According to DFT (r2SCAN), the Ga_Mg + Mg_Ga antisite pair in MgGa (No. 88) (charge: 0) has a total energy change on exchanging the positions of two nearby atoms of 0.85 eV.

At the DFT (r2SCAN) level, Ba replacing Hf paired with W replacing Hf in baddeleyite-type hafnium(IV) oxide (remark: some electrons of Ba_Hf–W_Hf(-3) may be the host's own) shows a (−3/−2) triple acceptor level above the valence band of 4.67 eV.

At the DFT (r2SCAN) level, the (100) surface of KBrO4 (Pnma) (ending in O (out of 3 O) over Br, 2 O (out of 3 O), K, O, O, K and 3 O) shows a surface energy σ of 0.24 J m⁻².

At the r2SCAN with HSE06 band edges level, Zr replacing Sc in BaLa2Sc2O7 (No. 136) (growth conditions most conducive to defect formation) (remark: further charges may be stable) shows an energy of defect formation with the Fermi level at the gap centre of -1.41 eV.